Simulation summary

| Compound | Space group | Case | Method | Remark | Result | experiment |
|---|---|---|---|---|---|---|
| RhCuAl2 intermetallic | P4/mmm | - | DFT (PBE) | - | bulk elastic modulus 152 GPa | - |
| ZrTa2C3 (zirconium tantalum carbide) | Immm | - | vdW-DF-cx | - | atomic volume 11.6 Å^3/atom | - |
| Hf2ZrTiS8 | P-42m | at 2.5 GPa | hybrid DFT (HSE06) | - | calculated smallest valence-to-conduction band gap at the same k-point 1.505 eV | - |
| MgCoO2 | Pmn21 | - | rigid-ion Morse (force field) | - | bulk elastic modulus 117 GPa | - |
| rock-salt tin(II) selenide | Fm-3m | +2% biaxial strain in the (001) plane, other dimensions held | DFT (PBEsol) | - | mean nearest-neighbour distance 2.971 Å; shortest Sn–neighbor distance in the first coordination shell 2.971 Å; longest Sn bond length in the first coordination shell 3.030 Å | - |
| Ge2S5SbSc | - | two-dimensional structure, +1% uniaxial strain along a shortest lattice vector | hybrid DFT (HSE06) | - | calculated smallest valence-to-conduction band gap at the same k-point 1.189 eV | - |
| Fe6PtNi intermetallic | P4/mmm | - | EAM (force field) | doubtful: it relaxed to a cell whose proportions differ from the given one's by over 8%; without LO-TO splitting | ω_max(Γ) 321 cm⁻¹ | - |
| Sr2PdZnO4 | P4/mmm | - | DFT (LDA) | - | calculated E_gap 0.00 eV | - |
| Ti2NbTa2C5 (titanium niobium tantalum carbide) | C2/m | - | DFT (PBE) | - | unit cell dimension a 10.38 Å; lattice parameter b 3.135 Å; lattice parameter c 7.665 Å; ρ_calc 9.347 g cm⁻³; mean nearest-neighbour distance 2.183 Å; lattice angle β of the conventional cell 119.6 degrees | - |
| Rh2O3 | R-3c | - | MACE-MPA-0+D3(BJ) (machine-learned potential) | - | atomic volume 10.7 Å^3/atom | - |
| ordered InSe0.5S0.5 | R3m | - | PBE+D3 | - | electron effective mass 0.11 m0 | - |
| Fe5Co4Ni intermetallic | Cmmm | +2.4% biaxial strain in the (001) plane, other dimensions held | DFT (PBEsol) | - | mean nearest-neighbour distance 2.454 Å; shortest Fe–neighbor distance in the first coordination shell 2.450 Å; longest Fe bond length in the first coordination shell 2.475 Å | - |
| cubic perovskite barium titanium oxide | - | - | GW (G0W0 from LDA) | - | calculated E_gap 3.08 eV | band gap 3.41 eV (thermal gap from high-temperature equilibrium conductivity (above 600 C), conductivity minimum vs PO2) |
| GaYN2 | P3m1 | - | DFT (PBE) | - | electron effective mass 0.13 m0 | - |
| BiOBr (bismuthyl bromide) | - | two-dimensional structure | DFT (r2SCAN) | - | E_vac − E_VBM 7.45 eV | - |
| Ti2ZrMoSi4 | Pm | -2% uniaxial strain along [001] | DFT (PBE) | doubtful: the cell may not be fully relaxed | unit cell dimension a 5.072 Å; lattice parameter b 3.742 Å; ρ_calc 5.368 g cm⁻³; mean strain normal to the load axis 0.619 % | - |
| PbTiO3 (lead titanium oxide) | R3m | +2% uniaxial strain along [0001], other dimensions held | PBEsol0 | - | calculated smallest valence-to-conduction band gap at the same k-point 4.283 eV | - |
| C15 Al2Ca | Fd-3m | - | DFT (r2SCAN) | - | near-Fermi-level density of states (DOS, window half-width ≈ 0.2 eV) 0.426 states/eV per atom | - |
| TaTiAl6 intermetallic | C2/m | - | r2SCAN+SOC | - | near-Fermi-level density of states (DOS, window half-width ≈ 0.2 eV) 0.290 states/eV per atom | - |
| orthorhombic tungsten telluride | - | -3.6% biaxial strain in the (001) plane, other dimensions held | DFT (LDA) | - | near-Fermi-level density of states (DOS, window half-width ≈ 0.4 eV) 0.265 states/eV per atom | - |
| Ta2NbN3 (tantalum niobium nitride) | P-6 | - | revTPSS | doubtful: it includes the strain energy of another functional's geometry | formation energy from the elements -1.20 eV atom⁻¹ | - |
| MgTiO3 (magnesium metatitanate) | I4/mcm | - | SevenNet-0 (machine-learned potential) | - | lowest optical phonon frequency at Γ (imaginary shown as negative) -260.5 cm⁻¹ | - |
| PtPdSi2 (platinum palladium silicide) | Pmc2_1 | +2.4% biaxial strain in the (010) plane | DFT (r2SCAN) | - | longest Si bond length in the first coordination shell 2.898 Å; perpendicular strain ε⊥ along the (010) normal -2.242 % | - |
| CoNi2Si6 (cobalt nickel silicide) | I4/mmm | -1% biaxial strain in the (110) plane | DFT (PBE) | - | atomic volume 13.0 Å^3/atom | - |